tetragonal Ag1 As1 Sc2 Se2 (I4̄m2, no. 119) by PET-OMat-S (machine-learned potential) -> cell volume per atom 28 Å3/atom
tetragonal Au2 Mg2 Y1 (I4/mmm, no. 139) by HSE06 -> cell volume per atom 21 Å3/atom